Calculated properties

cubic Laves phase YPt2 by GGA-PBE => formation energy per atom -1.1 eV/atom